- C7H2ClF3O2 [P21/c]: r2SCAN+rVV10 V_zz(Cl) 38.8 ×10²¹ V/m², (V_xx − V_yy)/V_zz at the Cl site 0.13, magnitude of the Cl quadrupole coupling constant 76.6 MHz, highest ν_NQR(Cl) 38.4 MHz
- Zn15Rh2La2 [R-3m]: r²SCAN V_zz(La) -1.75 ×10²¹ V/m², (V_xx − V_yy)/V_zz at the La site 0.00, magnitude of the La quadrupole coupling constant 8.72 MHz, highest ν_NQR(La) 1.87 MHz, V_zz(Rh) 3.05 ×10²¹ V/m², (V_xx − V_yy)/V_zz at the Rh site 0.00
- CrMo4Ta3 [P4/mmm]: r²SCAN V_zz(Cr) -2.32 ×10²¹ V/m², (V_xx − V_yy)/V_zz at the Cr site 0.00, magnitude of the Cr quadrupole coupling constant 8.42 MHz, highest ν_NQR(Cr) 4.21 MHz
- SnCuHf4C2 [P-6m2]: r²SCAN V_zz(C) 0.18 ×10²¹ V/m², (V_xx − V_yy)/V_zz at the C site 0.00
- TlSbTeSe [R3m]: r2SCAN+rVV10 V_zz(Tl) -5.76 ×10²¹ V/m², (V_xx − V_yy)/V_zz at the Tl site 0.00, V_zz(Sb) -1.01 ×10²¹ V/m², (V_xx − V_yy)/V_zz at the Sb site 0.00, magnitude of the Sb quadrupole coupling constant 13.2 MHz, highest ν_NQR(Sb) 3.97 MHz
- Al2Zn3Ca [Cmcm]: r²SCAN V_zz(Ca) -0.95 ×10²¹ V/m², (V_xx − V_yy)/V_zz at the Ca site 0.82, magnitude of the Ca quadrupole coupling constant 0.938 MHz, highest ν_NQR(Ca) 0.186 MHz, V_zz(Al) 1.22 ×10²¹ V/m², (V_xx − V_yy)/V_zz at the Al site 0.53
- IrBiP [P21/c]: r²SCAN V_zz(Bi) 20.5 ×10²¹ V/m², (V_xx − V_yy)/V_zz at the Bi site 0.81, magnitude of the Bi quadrupole coupling constant 209 MHz, highest ν_NQR(Bi) 32.9 MHz, V_zz(P) -4.47 ×10²¹ V/m², (V_xx − V_yy)/V_zz at the P site 0.27
- Zr2VSi2 [P4/mbm]: r²SCAN V_zz(Zr) 2.43 ×10²¹ V/m², (V_xx − V_yy)/V_zz at the Zr site 0.04, magnitude of the Zr quadrupole coupling constant 10.3 MHz, highest ν_NQR(Zr) 3.10 MHz, V_zz(V) 1.11 ×10²¹ V/m², (V_xx − V_yy)/V_zz at the V site 0.61